Calculated properties

hexagonal boron nitride, N antisite on the B site (NB), at the measured lattice, charge -1, spin 1/2, about Cs symmetry, nucleus: B with 3 N at 1.42 to 1.45 Å, 5.25 Å from the atom with the most spin, mean of 2 alike; r²SCAN on HSE06 geometries (remark: a lower, rearranged state exists; in a test radical the isotropic part was over 25% off the all-electron value); isotropic component of the boron-11 hyperfine interaction: 1.23 MHz; axial part b of the boron-11 hyperfine tensor (where A∥ = a + 2b): 0.29 MHz